Q: What does r²SCAN give for the Be-H pair (Be_B–Hᵢ) in h-BN (space group P6₃/mmc) (at the measured lattice, charge 0) (remark: such values missed their lab check, which had only other elements)?
A: The initial-state B 1s binding-energy shift from the perfect crystal (mean over 2 atoms 2.2 Å from the defect's centre) is 0.52 eV, the initial-state B 1s binding-energy shift from the perfect crystal (mean over 2 atoms 2.6 Å from the defect's centre) is -0.39 eV, the initial-state B 1s binding-energy shift from the perfect crystal (mean over 2 atoms 3.1 Å from the defect's centre, the lower in value of 2 sorts there) is -0.53 eV and the initial-state B 1s binding-energy shift from the perfect crystal (one atom 3.1 Å from the defect's centre, the higher in value of 2 sorts there) is 0.20 eV.